Simulation summary

PET-MAD-S 1.6 (machine-learned potential) run on Zr2AuAg (100) surface [I4/mmm, no. 139], 6.3 Å thin film finished: surface energy γ = 1.58 J/m^2
r²SCAN run on PbSnPo2 (11-20) surface [R-3m, no. 166], 9.2 Å thin film finished: surface energy γ = 0.21 J/m^2
r²SCAN run on Pd3Cu2In (010) surface [Cmmm, no. 65], 6.2 Å thin film finished: surface energy γ = 1.27 J/m^2
r²SCAN run on TiVO4 (001) surface [C2/m, no. 12], 12.3 Å thin film finished: surface energy γ = 0.79 J/m^2